DFT results

amorphous SiO2 with 4.1 OH/nm², band of the Si-O stretch of OH bonded to Si (the 3rd highest in wavenumber of 3 such; 2 modes per cell) at the reacting site after the step O-SiHCl2* + H2O → O-SiHCl(OH)* + HCl (earlier: SiHCl3 binds at O-H and loses Cl as HCl), A_cell = 1.5 nm² / PBEsol (remark: such values missed their lab check in r2SCAN+rVV10; one small patch, and a learned potential made the glass; the product may have lower forms) / harmonic band position averaged over modes with intensities as weights 914 1/cm